MgPtCu₂ [I-4m2, No. 119]; r²SCAN; principal component of the electric field gradient at the magnesium site -0.64 ×10²¹ V/m²; asymmetry parameter of the electric field gradient at Mg 0.00; Mg quadrupolar coupling constant CQ (absolute value) 3.08 MHz; position of the highest-frequency peak in the magnesium NQR spectrum 0.924 MHz
LaIn₃Te₄ [R-3m, No. 166]; r²SCAN+rVV10; E_form -0.8 eV per atom
Ag₂SeF₆ [C2/m, No. 12]; r²SCAN; bulk modulus (K) 28.6 GPa
Y₂Zr₂O₇ [C2/m, No. 12]; r²SCAN shifted to the HSE06 gap; static index of refraction (electronic only) 1.84; optical permittivity ε_opt 3.40; refractive index n (λ = 589 nm) 1.87; birefringence Δn at long wavelengths 0.033; birefringence Δn at 589 nm 0.035; νd 43
Sm₃Rh₂ [R-3, No. 148]; r²SCAN; elastic shear modulus 19.7 GPa; elastic modulus 54.1 GPa; Poisson's ratio (μ) 0.37; density 8.94 g/cc; bulk modulus (K) 71.1 GPa; universal anisotropy factor AU 0.12
La₃AsTe₂ [C2/m, No. 12]; r²SCAN+rVV10; band center ε_4p − EF of occupied As states -2.73 eV; Te 5s orbital occupancy per atom 1.6; band center ε_5s − EF of occupied Te states -12.06 eV; Te 5p orbital occupancy per atom 4.4; band center ε_5p − EF of occupied Te states -3.81 eV
Cu₆MgOF₁₁ [P1, No. 1]; r²SCAN+U; magnetic moment per atom 0.0 μB/atom
Sc₂Te₃ [Immm, No. 71]; r²SCAN+rVV10; principal component of the electric field gradient at the scandium site 1.03 ×10²¹ V/m²; asymmetry parameter of the electric field gradient at Sc 0.31; Sc quadrupolar coupling constant CQ (absolute value) 5.48 MHz; position of the highest-frequency peak in the scandium NQR spectrum 1.16 MHz
CeGdCu₂O₂Se₂ [P4mm, No. 99]; r²SCAN; in-plane (ab) electron effective mass 0.88 m_0
AgMnV2O7 [C2]; r²SCAN+U; mean Mn spin moment together with the spin it induces in its surroundings 4 μ_B
K₂Mn₂(P₂O₇)F₂ [Pbcn, No. 60]; r²SCAN+U; dNN(P–O) 1.51 Å; dNN(Mn–F) 2.07 Å; dNN(K–F) 2.54 Å
KNiPuS3 [Cmcm]; r²SCAN; Ni quadrupolar coupling constant CQ (absolute value) 43.3 MHz; position of the highest-frequency peak in the nickel NQR spectrum 22.0 MHz